DFT results

Calculations on omega-hafnium metal with revPBE yield a mean density of states in a window of roughly ±0.2 eV centred on E_F of 0.756 states/eV per atom and a Fermi-surface average of v_F of 3.766 10⁵ m/s. With PBEsol, we obtain for the (100) surface of TiPtSi2 (Pmn21) (5.4 Å film) a mean density of states in a window of roughly ±0.2 eV centred on E_F of 0.966 states/eV per atom. With PBE, we obtain for a (100) film of Pt3Au2Cu (about 9 Å thick (on the ordered crystal's own axes), with Ni for the outermost Au) (remark: doubtful) a mean density of states in a window of roughly ±0.2 eV centred on E_F of 1.106 states/eV per atom. Calculations on a sheet of VAsBr (P3m1) (1 layer) with PBE+D3(BJ) (remark: doubtful) yield a mean density of states in a window of roughly ±0.2 eV centred on E_F of 0.968 states/eV per atom, an electron spin polarization in an energy window around E_F of 88.83 % and a maximum atom-resolved spin moment of 0.890 μ_B. Calculations on a (001)-oriented surface of molybdenum tetraphosphide (C2/c) (5.4 Å thick) with PBE yield a mean density of states in a window of roughly ±0.2 eV centred on E_F of 0.358 states/eV per atom. Calculations on NbW3 (Cmmm) with WC yield a mean density of states in a window of roughly ±0.2 eV centred on E_F of 0.400 states/eV per atom and a Fermi-surface average of v_F of 7.339 10⁵ m/s. With PBE, we obtain for a (11-20) film of NbN (about 9 Å thick, with In for the outermost Nb) a mean density of states in a window of roughly ±0.2 eV centred on E_F of 0.299 states/eV per atom. With PBE, we obtain for a (100)-oriented surface of eta2-CuAl (6.0 Å thick) (remark: doubtful) a mean density of states in a window of roughly ±0.2 eV centred on E_F of 0.355 states/eV per atom. Calculations on HfN (P63/mmc) with PBEsol yield a mean density of states in a window of roughly ±0.2 eV centred on E_F of 0.238 states/eV per atom and a Fermi-surface average of v_F of 7.359 10⁵ m/s. Calculations on the (010) surface of InSb (Pmmn) (14.6 Å film) with PBEsol yield a mean density of states in a window of roughly ±0.2 eV centred on E_F of 0.459 states/eV per atom. Calculations on a (100)-oriented surface of Ag-Sn compound Ag3Sn (Pmmn) (4.8 Å thick) with PW91 yield a mean density of states in a window of roughly ±0.2 eV centred on E_F of 0.543 states/eV per atom. Calculations on TiGeSi (C2/c) with RPBE yield a mean density of states in a window of roughly ±0.2 eV centred on E_F of 0.354 states/eV per atom.